Q: What does revTPSS give for Be4Si2O7(OH)2 in Cmc21?
A: The E_form is -2.46 eV per atom.

Task: estimate the BLYP result for cubic GdIn₃ in Pm-3m.
Answer: E_form -0.36 eV per atom

Task: estimate the BLYP result for CdCl2-type nickel(II) iodide (remark: it relaxed far from the starting structure).
Answer: E_form -0.13 eV per atom
In the lab, it shows a formation enthalpy of -23 kcal/mol, or -0.332 eV/atom (CdCl2 type, 298 K).

Task: estimate the OFR2 result for 1T-palladium ditelluride.
Answer: E_form -0.36 eV per atom
As measured, PdTe2 (P-3m1) has a formation enthalpy of -75.75 kJ/mol (298.15 K, solution calorimetry).